Computed values

Q: What does DFT (PBEsol) give for HfZr2Au3Ag3Zn3 [Imm2]?
A: The formation energy is -0.32 eV per atom.

Q: What does DFT (LDA) give for Ti4Al3 intermetallic [P6/mmm]?
A: The formation energy is -0.37 eV per atom.

Task: estimate the DFT (LDA) result for Y4PdZn intermetallic [P4/mmm].
Answer: formation energy -0.39 eV per atom

Q: What does DFT (PBEsol) give for VSnO2 [R-3m]?
A: The formation energy is -1.69 eV per atom.

Task: estimate the DFT (LDA) result for the zirconium tantalum silicide ZrTaSi [I4/mmm].
Answer: formation energy -0.76 eV per atom

Task: estimate the DFT (r2SCAN) result for AlSiO3 [P-31m].
Answer: formation energy -2.94 eV per atom

Q: What does DFT (LDA) give for K4Na2AsP [P-6m2]?
A: The formation energy is -0.38 eV per atom.

Task: estimate the AM05 result for Al2CO [R-3m].
Answer: formation energy -1.20 eV per atom